Calculated properties

| Crystal | System | Method | Remark | Result |
|---|---|---|---|---|
| reaction Ru(Me-amd)2(CO)2* → Ru(Me-amd)2(CO)* + CO* on Ru(0001) precovered with 7.5 O per nm² | 1.59 nm² cell, Me-amd: N,N'-dimethylacetamidinate | harmonic transition-state theory on optB88-vdW//rev-vdW-DF2 | the same calculation in rev-vdW-DF2 missed its lab check on clean surfaces' barriers; the barrier may be far too high, as the path may not begin at the reactant's lowest pose; may be too fast, as any rise to the separated fragments isn't counted | decadic logarithm of the forward rate coefficient in s⁻¹ at 200 °C 5.0; decadic logarithm of the forward rate coefficient in s⁻¹ at 300 °C 6.4; decadic logarithm of the forward rate coefficient in s⁻¹ at 400 °C 7.5; log10 of the reactive sticking coefficient at 300 °C, neglecting site blocking by the layer 0.0 |
| the reaction CH3CH2I* → C2H5* + I* on Mo(110) precovered with 10.7 F per nm² | 1.12 nm² cell | harmonic transition-state theory on r²SCAN+rVV10//rev-vdW-DF2 | the same calculation in rev-vdW-DF2 missed its lab check on clean surfaces' barriers; the layer has a lower arrangement that the search missed; the layer rearranges into a higher form than its reference, and a lower one may exist; further bonds break past the saddle | decadic logarithm of the forward rate coefficient in s⁻¹ at 200 °C 11.5; decadic logarithm of the forward rate coefficient in s⁻¹ at 300 °C 11.7; decadic logarithm of the forward rate coefficient in s⁻¹ at 400 °C 11.9 |
| the reaction RuO4* → RuO3* + O* on Ru/Si-terminated CsCl-type RuSi(110) precovered with 7.2 CH3 per nm² | 0.97 nm² cell | harmonic transition-state theory on RPBE//rev-vdW-DF2 | the surface itself rearranges; an adsorbed state may be short-lived; no saddle, and the path may rise further; may be too fast, as any rise to the separated fragments isn't counted | decadic logarithm of the forward rate coefficient in s⁻¹ at 200 °C 9.2; decadic logarithm of the forward rate coefficient in s⁻¹ at 300 °C 9.8; decadic logarithm of the forward rate coefficient in s⁻¹ at 400 °C 10.2 |
| elementary step Si3H8* → SiH3SiHSiH3* + H* on the Cp-precovered (4.0 per nm²) Si-terminated CoSi2(111) surface | A = 1.49 nm² | harmonic transition-state theory on r²SCAN+rVV10//rev-vdW-DF2 | the same calculation in rev-vdW-DF2 missed its lab check on clean surfaces' barriers; the layer has a lower arrangement that the search missed; the barrier may be too high, as the path starts above the reactants' lowest state | decadic logarithm of the forward rate coefficient in s⁻¹ at 200 °C -6.2; decadic logarithm of the forward rate coefficient in s⁻¹ at 300 °C -3.2; decadic logarithm of the forward rate coefficient in s⁻¹ at 400 °C -1.0; log10 of the reactive sticking coefficient at 300 °C, neglecting site blocking by the layer -14.2 |
| decomposition of surface-bound RhCl2 to surface-bound RhCl and chlorine adatom on Rh(100) | - | harmonic transition-state theory on RPBE//rev-vdW-DF2 | - | decadic logarithm of the forward rate coefficient in s⁻¹ at 200 °C 12.4; decadic logarithm of the forward rate coefficient in s⁻¹ at 300 °C 12.5; decadic logarithm of the forward rate coefficient in s⁻¹ at 400 °C 12.6; log10 of the reverse rate coefficient in s⁻¹ per surface site at 300 °C, for unit coverages of the reacting species 7.7 |
| the reaction Ni(iPr-amd)2* → Ni(CH3CH(CH2)NC(CH3)NCH(CH3)CH3)(iPr-amd)* + H* on Al/Ni-terminated NiAl(110) precovered with 3.0 C2H5 per nm² | 1.64 nm² cell, iPr-amd: N,N'-diisopropylacetamidinate | harmonic transition-state theory on RPBE//rev-vdW-DF2 | the surface itself rearranges; may be too fast, as any rise to the separated fragments isn't counted; the reactant is unbound in this method, so this means little | decadic logarithm of the forward rate coefficient in s⁻¹ at 200 °C -0.4; decadic logarithm of the forward rate coefficient in s⁻¹ at 300 °C 1.9; decadic logarithm of the forward rate coefficient in s⁻¹ at 400 °C 3.5 |
| reaction RhCl3* → RhCl2* + Cl* on Al/Rh-terminated RhAl(110) precovered with 5.9 Cl per nm² | A = 1.01 nm² | harmonic transition-state theory on RPBE//rev-vdW-DF2 | an adsorbed state may be short-lived; the saddle has no imaginary mode on a rigid slab; may be too fast, as any rise to the separated fragments isn't counted | decadic logarithm of the forward rate coefficient in s⁻¹ at 200 °C 11.8; decadic logarithm of the forward rate coefficient in s⁻¹ at 300 °C 12.0; decadic logarithm of the forward rate coefficient in s⁻¹ at 400 °C 12.1 |
| the reaction Ir(acac)3* → Ir(acac)2* + acac* on Ir(111) precovered with 1.9 acac per nm² | 1.61 nm² cell, acac: acetylacetonate | harmonic transition-state theory on r²SCAN+rVV10//rev-vdW-DF2 | the same calculation in rev-vdW-DF2 missed its lab check on clean surfaces' barriers; an adsorbed state may be short-lived; the barrier may be too high, as the path starts above the reactants' lowest state; DFT didn't follow the whole path; may be too fast, as any rise to the separated fragments isn't counted | decadic logarithm of the forward rate coefficient in s⁻¹ at 200 °C -6.9; decadic logarithm of the forward rate coefficient in s⁻¹ at 300 °C -4.1; decadic logarithm of the forward rate coefficient in s⁻¹ at 400 °C -2.1 |
| reaction SiN(CH3)2* + H* → HN(CH3)2* + Si* on Si-terminated ZrSi2(021) (axes c < a < b) | - | harmonic transition-state theory on r²SCAN+rVV10//rev-vdW-DF2 | the same calculation in rev-vdW-DF2 missed its lab check on barriers; the saddle is only one stage's, and another may be higher; DFT didn't follow the whole path | base-10 logarithm of the per-site forward rate constant in s⁻¹ at 200 °C and unit coverages -7.6; base-10 logarithm of the per-site forward rate constant in s⁻¹ at 300 °C and unit coverages -4.2; base-10 logarithm of the per-site forward rate constant in s⁻¹ at 400 °C and unit coverages -1.8; log10 of the reverse rate coefficient in s⁻¹ per surface site at 300 °C, for unit coverages of the reacting species 2.7 |
| Ni(PF3)(a) → Ni(a) + PF3(a) on the Ni2Al3(10-11) surface terminated by Al | - | harmonic transition-state theory on rev-vdW-DF2 | this method missed its lab check on barriers; the barrier may be too low, as DFT didn't follow the whole path; an earlier saddle may be higher | decadic logarithm of the forward rate coefficient in s⁻¹ at 200 °C 3.2; decadic logarithm of the forward rate coefficient in s⁻¹ at 300 °C 4.9; decadic logarithm of the forward rate coefficient in s⁻¹ at 400 °C 6.1 |
| the reaction MoNBr* + H* → MoN* + HBr* on Mo/N-terminated β-Mo2N(001) | - | harmonic transition-state theory on rev-vdW-DF2 | this method missed its lab check on barriers; the path's real top is probably higher; only an estimate, as no saddle converged | base-10 logarithm of the per-site forward rate constant in s⁻¹ at 200 °C and unit coverages -14.7; base-10 logarithm of the per-site forward rate constant in s⁻¹ at 300 °C and unit coverages -9.6; base-10 logarithm of the per-site forward rate constant in s⁻¹ at 400 °C and unit coverages -6.0 |
| the reaction Al(acac)(CH3)2* → Al(acac)(CH3)* + CH3* on Cu(111) | acac: acetylacetonate | harmonic transition-state theory on RPBE//rev-vdW-DF2 | the reactant is unbound in this method, so this means little | decadic logarithm of the forward rate coefficient in s⁻¹ at 200 °C -0.9; decadic logarithm of the forward rate coefficient in s⁻¹ at 300 °C 1.3; decadic logarithm of the forward rate coefficient in s⁻¹ at 400 °C 2.8 |